B3LYP-D4/C-PCM with no outer waters gives aqueous [Ti(C2O4)(OH)(H2O)3]⁺ (distorted octahedral, singlet, ligand bound by 2 carboxyl O; ligand, in any protonation state: oxalate) a Ti–O(carboxyl) bond length of 1.936 Å, a length of the Ti–O(H) bond of 1.754 Å, a shortest bond distance between titanium and an aqua ligand of 2.071 Å and a longest Ti–OH2 bond length of 2.109 Å.

B3LYP-D4/C-PCM with no outer waters gives [Ti(C2H3O3)(OH)3(H2O)](aq) (distorted octahedral, singlet, ligand bound by 1 alcohol OH and 1 carboxyl O, protonated at coordinated alcohol O; ligand, in any protonation state: glycolate) a Ti–O(carboxyl) bond length of 2.016 Å, a bond length from Ti to the ligand's alcohol OH of 2.213 Å, a length of the shortest Ti–OH bond of 1.832 Å, a maximum Ti–OH bond distance of 1.838 Å and a length of the Ti–O(aqua) bond of 2.292 Å.